1. bare TiN(100), reaction [C6H5N]H* + ZnEt2 → [C6H5N]ZnEt* + C2H6 (ZnEt2 = diethylzinc) at a full inhibitor layer of aniline (bound by aniline → C6H6N* + ½ H2; 4.5 per nm²), less one molecule per cell,, 1.78 nm² cell, gas at 10 Pa: transition-state theory on r2SCAN+rVV10 (remark: not checked against measurements; with estimated vibrations) lg of the reactive collision probability at the surface at 250 °C -10.4
2. non-crystalline Si$_{3}$N$_{4}$ with 4.3 surface NH$_{2}$ and 4.3 surface NH per square nanometer, reaction N-H* + Ru(dmpd)2 → N-Ru(dmpd)* + Hdmpd (Ru(dmpd)2 = bis(2,4-dimethylpentadienyl)ruthenium), in-plane cell area 1.16 nm², pressure of the gas 10 Pa: transition-state theory on rev-vdW-DF2//r2SCAN+rVV10 (remark: this method missed its lab check on sticking probabilities; its edge-sharing tetrahedra may be unusually reactive; one patch of a glass that a learned potential made; the slab has a lower form) lg of the reactive collision probability at the surface at 250 °C -9.7